Q: What does HSE give for BaLa₃(BO₃)₄ (R32)?
A: The computed band gap in one spin channel is 6.03 eV.

Task: estimate the r²SCAN result for Pm₆NiSi₂S₁₄ (P3).
Answer: mean Bader charge on promethium atoms 1.98 e, mean Bader charge on nickel atoms 0.84 e, mean Bader charge on silicon atoms 2.72 e and mean Bader charge on sulfur atoms -1.30 e

Task: estimate the r2SCAN+rVV10 result for AgAuTe₂Se₂ (P2/c).
Answer: bulk modulus B 40 GPa

Task: estimate the r²SCAN result for Y₂RhIr (Fm3̄m).
Answer: unscreened Drude plasma energy 4.06 eV, energy of the lowest plasmon mode 10.84 eV, quasi-static Q_LSPR (−ε_1/ε_2) at 633 nm 0.81, solar energy absorption of an opaque layer 37 %, fraction of daylight transmitted by a 10-nm-thick film 46 % and ⟨ε_2^inter⟩ (800–2500 nm) 46

Q: What does r²SCAN give for Sc₃CP (Cmcm)?
A: The volume per atom is 17 Å3/atom.

Q: What does r2SCAN+SOC give for KTlS₃ (Cmc2₁)?
A: The bandgap (r2SCAN, SOC included) is 0.90 eV.

Task: estimate the r2SCAN+rVV10 result for Ru(SO4)2 (C2/m).
Answer: highest spin moment in any atom-centred sphere 1.10 Bohr magnetons

Q: What does r²SCAN give for Ir₃InAl₂ (P4/mmm)?
A: The ⟨ε_2^inter⟩ (800–2500 nm) is 21.

Q: What does r2SCAN+rVV10 give for RaInSb (Pnma)?
A: The solar energy absorption of an opaque layer is 57 %, the fraction of daylight transmitted by a 10-nm-thick film is 26 %, the width of the photon-energy range with hyperbolic dispersion is 0.00 eV and the ⟨ε_2^inter⟩ (800–2500 nm) is 9.3.

Q: What does r²SCAN give for La₂Rh₂Cd (P4/mbm)?
A: The width of the photon-energy range with hyperbolic dispersion is 0.00 eV and the ⟨ε_2^inter⟩ (800–2500 nm) is 41.

Q: What does r²SCAN give for AgSbAsO₆ (C2/c)?
A: The electric field gradient V_zz at Ag is -12.8 ×10²¹ V/m², the silver electric field gradient (EFG) asymmetry parameter is 0.22, the electric field gradient V_zz at Sb is 9.25 ×10²¹ V/m², the antimony electric field gradient (EFG) asymmetry parameter is 0.90, the absolute value of eQV_zz/h at the antimony nucleus is 121 MHz and the maximum antimony nuclear quadrupole resonance (NQR) frequency is 32.7 MHz.

Task: estimate the r²SCAN result for PtCuAuZn (Pmmm).
Answer: absorption cross section per particle volume (C_abs/V) for a small sphere immersed in water, 400 to 700 nm 19 μm²/μm³ and absorption cross section per particle volume (C_abs/V) for a small sphere immersed in water, 700 to 1350 nm 4.1 μm²/μm³

Q: What does HSE give for Rb₂Mn₃O₄ (C2/c)?
A: The computed electronic band gap is 2.2 eV.

Q: What does r²SCAN give for Sc₃Hf₂TiN₆ (C2/m)?
A: The reflectance at a wavelength of 450 nm is 14 %, the reflectance at a wavelength of 550 nm is 43 %, the reflectance at a wavelength of 633 nm is 72 % and the reflectance at a wavelength of 650 nm is 74 %.

Task: estimate the r2SCAN+rVV10 result for Rb₃Bi₂InS₆ (C2/m).
Answer: distance to the convex hull 26 meV/atom, cohesion energy 3.38 eV per atom, theoretical density 4.98 g/cm^3 and formation energy with SOC -0.930 eV per atom

Task: estimate the r2SCAN shifted to the HSE06 gap result for TlSnSbO6 (P42nm).
Answer: computed absorption onset relative to the band gap 0.82 eV, absorption threshold for vertical transitions at α = 10 μm⁻¹ 3.73 eV, direct optical absorption coefficient α at λ = 589 nm 0.038 per μm and ideal solar cell efficiency for a 0.5 μm thick absorber with direct absorption only 8.3 %